When tetragonal CHfNTi in #123 is calculated with WC, the near-Fermi-level density of states (DOS, window half-width ≈ 0.2 eV) is 0.293 states/eV per atom and the ⟨vF⟩ is 6.705 10⁵ m/s.
We ran PBE on orthorhombic RuS4Ti in #65 (at p = 7.5 GPa) and found that its near-Fermi-level density of states (DOS, window half-width ≈ 0.2 eV) is 0.606 states/eV per atom.
We ran PBEsol on body-centered cubic Rb and found that its near-Fermi-level density of states (DOS, window half-width ≈ 0.2 eV) is 0.891 states/eV per atom and its ⟨vF⟩ is 7.306 10⁵ m/s.
When orthorhombic Hf3N5V2 in #71 is calculated with PBE, the near-Fermi-level density of states (DOS, window half-width ≈ 0.2 eV) is 0.487 states/eV per atom, the spin polarisation in the vicinity of the Fermi level is 32.39 % and the largest single-site spin moment (m_max) is 1.274 μ_B.
When cubic CoMo2 in #225 (at p = 3 GPa) is calculated with PBEsol, the near-Fermi-level density of states (DOS, window half-width ≈ 0.2 eV) is 1.225 states/eV per atom and the ⟨vF⟩ is 3.491 10⁵ m/s.
When cubic TeZr in #225 is calculated with LDA, the near-Fermi-level density of states (DOS, window half-width ≈ 0.2 eV) is 0.984 states/eV per atom.
When Ca6BiPbN2 in Fm-3m is calculated with r2SCAN, the near-Fermi-level density of states (DOS, window half-width ≈ 0.2 eV) is 0.440 states/eV per atom.
When orthorhombic Al6NbW2 in #21 is calculated with RPBE, the near-Fermi-level density of states (DOS, window half-width ≈ 0.2 eV) is 0.763 states/eV per atom.
When CsCl-type LaZn in Pm-3m is calculated with PBE, the near-Fermi-level density of states (DOS, window half-width ≈ 0.2 eV) is 1.053 states/eV per atom, the ⟨vF⟩ is 3.905 10⁵ m/s, the G_Hill is 26.25 GPa, the Hill-averaged Young's modulus is 66.37 GPa, the C11 is 69.34 GPa and the C12 is 35.77 GPa.
When monoclinic CoHfPZr in #6 is calculated with PBE, the near-Fermi-level density of states (DOS, window half-width ≈ 0.2 eV) is 0.783 states/eV per atom.
When orthorhombic TiW7 in #65 is calculated with r2SCAN, the near-Fermi-level density of states (DOS, window half-width ≈ 0.2 eV) is 0.525 states/eV per atom.
We ran PBE on rutile MoO2 in P42/mnm and found that its near-Fermi-level density of states (DOS, window half-width ≈ 0.2 eV) is 0.350 states/eV per atom.
When tetragonal FeMgO2 in #123 is calculated with r2SCAN, the near-Fermi-level density of states (DOS, window half-width ≈ 0.2 eV) is 0.303 states/eV per atom, the ⟨vF⟩ is 4.615 10⁵ m/s, the spin polarisation in the vicinity of the Fermi level is -59.22 % and the largest single-site spin moment (m_max) is 3.025 μ_B.
We ran PBE on RuCoNiSi6 in P3m1 (+1.8% shear strain between [1-100] and [11-20]) and found that its near-Fermi-level density of states (DOS, window half-width ≈ 0.2 eV) is 0.372 states/eV per atom, its energy relative to the unstrained structure is 0.771 meV per atom and its shear stress is 0.964 GPa.
When cubic CrGa2Mn in #225 is calculated with PBEsol, the near-Fermi-level density of states (DOS, window half-width ≈ 0.2 eV) is 0.645 states/eV per atom, the ⟨vF⟩ is 3.450 10⁵ m/s, the spin polarisation in the vicinity of the Fermi level is -55.25 % and the largest single-site spin moment (m_max) is 2.069 μ_B.
We ran PBE on rhombohedral Mo3Ti in #166 and found that its near-Fermi-level density of states (DOS, window half-width ≈ 0.2 eV) is 0.806 states/eV per atom and its ⟨vF⟩ is 5.312 10⁵ m/s.